| formula | symmetry | system | theory | remark | result |
|---|---|---|---|---|---|
| Mg2PdSn2(001) surface | No. 141 | film thickness 9.8 Å | DFT (PBEsol) | doubtful | DOS within ~0.2 eV of E_F 0.448 states/eV per atom |
| LaYSbTe | R3m | Pb substituting for Sb, 1 in 7 | DFT (PBEsol) | - | ΔE_sub 1.26 eV |
| zinc-blende GaP | F-43m | Ta substituting for Ga, 1 in 16 | PBEsol+SOC | - | net spin magnetisation per cell 1.977 Bohr magnetons; largest atomic spin magnetic moment 0.958 Bohr magnetons; largest magnitude of the atomic orbital moment μ_L 0.130 Bohr magnetons |
| Fe2Co5Ni2Si(110) surface | No. 123 | film thickness 5.2 Å | DFT (PBEsol) | - | magnetic moment per atom 1.33 μ_B/atom |
| PtPd2Cu(001) surface | No. 63 | film thickness 5.7 Å | r²SCAN+D3(BJ) | - | surface energy per unit area 2.27 J m-2 |
| Ge2Si13As | P1 | close pair | PET-OMAD-S (machine-learned potential) | - | pair binding energy (negative = bound) 0.467 eV |
| NbIr4Al5 | No. 123 | - | rev-vdW-DF2 | doubtful: it includes the strain energy of another functional's geometry | formation energy -0.75 eV/atom |
| Cu2HgSnSTe3 | No. 8 | In_Hg, sublattice concentration 1/4 | DFT (r2SCAN) | - | lattice parameter a 8.666 Å; b lattice parameter 8.613 Å; lattice parameter c 7.392 Å; average distance from the dopant site to its 4 nearest neighbors 2.765 Å; relative change in volume per atom 0.826 % |
| PdGeS | No. 29 | S_Pd×, 24-atom supercell, elemental reference states | DFT (LDA) | doubtful: it includes the strain energy of another functional's geometry | energy of formation 0.97 eV |
| Ga2Se2Te | I41md | Sb substituting for Te, 1 in 6 | DFT (PBEsol) | - | net spin magnetisation per cell 1 Bohr magnetons; largest atomic spin magnetic moment 0.341 Bohr magnetons |
| In4Ga2P5As | No. 8 | v_In× (site 1 of 4), 36 atoms/cell | PBE0 | doubtful: the moment doesn't fit the electron count, so bands are partly filled on this k-mesh | theoretical width of the largest electronic gap close to E_F 0.392 eV; theoretical HOMO-LUMO energy gap ΔE_HL 0.000 eV; net spin magnetisation per cell 1.998 Bohr magnetons; largest atomic spin magnetic moment 0.349 Bohr magnetons |
| Sr2FeO3F | No. 107 | v_F×, 28 atoms/cell | DFT (r2SCAN) | - | net spin magnetisation per cell 1 Bohr magnetons; largest atomic spin magnetic moment 3.791 Bohr magnetons |
| BaAuIn3 | No. 42 | - | DFT (PBEsol) | - | DOS within ~0.4 eV of E_F 0.428 states/eV per atom |
| Au4Al3(110) surface | No. 139 | film thickness 12.2 Å | r²SCAN+SOC | - | surface energy per unit area 0.72 J m-2 |
| SnI2O6F2 | P21 | neutral F vacancy (site 2 of 2), 44-atom cell | r²SCAN+rVV10 | - | net spin magnetisation per cell 1 Bohr magnetons; largest atomic spin magnetic moment 0.132 Bohr magnetons |
| Cr8N(100) surface | No. 136 | film thickness 4.1 Å | DFT (r2SCAN) | - | surface energy per unit area 3.30 J m-2 |
| Y4SiAs2Se(100) surface | No. 119 | film thickness 14.3 Å | hybrid DFT (HSE06) | doubtful: it includes the strain energy of another functional's geometry | surface energy per unit area 0.71 J m-2 |
| MgCu2O3 | No. 59 | - | r²SCAN+SOC | - | DOS within ~0.4 eV of E_F 0.370 states/eV per atom |
| MnNi6Zn | No. 123 | v_Ni× (site 1 of 2), 32 atoms/cell | r²SCAN+rVV10 | - | DOS within ~0.4 eV of E_F 0.739 states/eV per atom; spin polarisation in the vicinity of the Fermi level -43.73 %; net spin magnetisation per cell 26.36 Bohr magnetons; largest atomic spin magnetic moment 3.629 Bohr magnetons |
| 2H-ScCuO2 | P63/mmc | V substituting for Cu, 5.56% V | DFT (PBEsol) | - | theoretical HOMO-LUMO energy gap ΔE_HL 0.247 eV |
| Pd3Ni4(11-20) surface | No. 160 | film thickness 5.2 Å | PET-OMat-S (machine-learned potential) | - | surface energy per unit area 1.79 J m-2 |
| HfPd3(0001) surface | No. 166 | film thickness 18.3 Å | DFT (PBEsol) | doubtful | E_vac − E_F 4.93 eV |
| Zr3S5Te | - | Br_S (site 1 of 2) in a sheet, sublattice concentration 1/20 | optB88-vdW | doubtful | E_vac − E_F 5.13 eV |
| MgScNi(10-10) surface | No. 189 | film thickness 12.1 Å | r²SCAN+rVV10 | - | DOS within ~0.2 eV of E_F 0.787 states/eV per atom |
| Ti4Al5 | No. 139 | - | DFT (PBEsol) | - | DOS within ~0.2 eV of E_F 0.832 states/eV per atom |
| Al7P6Sb | No. 146 | - | r²SCAN+rVV10+SOC | - | theoretical width of the largest electronic gap close to E_F 1.639 eV; theoretical HOMO-LUMO energy gap ΔE_HL 1.639 eV |
| Ga3NPAs(100) surface | No. 44 | film thickness 3.7 Å | DFT (r2SCAN) | - | surface energy per unit area 0.57 J m-2 |
| Ti3CN2 | No. 11 | Ge_C, sublattice concentration 1/4 | rev-vdW-DF2 | doubtful: it includes the strain energy of another functional's geometry | ΔE_sub 4.53 eV |
| IrRh2Pt(11-20) surface | No. 166 | film thickness 4.1 Å | hybrid DFT (HSE06) | - | DOS within ~0.2 eV of E_F 1.213 states/eV per atom |
| Sr3Sc2O6 | No. 139 | Ba_Sr (8-fold site), sublattice concentration 1/9 | DFT (r2SCAN) | - | lattice parameter a 4.083 Å; lattice parameter c 20.31 Å; average distance from the dopant site to its 8 nearest neighbors 2.716 Å; relative change in volume per atom 1.745 % |
| InAlAsSb | No. 156 | - | hybrid DFT (HSE06) | - | lattice parameter a 4.319 Å; lattice parameter c 14.24 Å; density 4.885 g/cm³; average nearest-neighbor distance 2.598 Å; minimum nearest-neighbour distance 2.469 Å |
| Y2Ni2Al3Ga | Cm | - | DFT (r2SCAN) | - | polycrystalline transverse sound velocity 3.424 km/s; θ_D^el 434.7 K |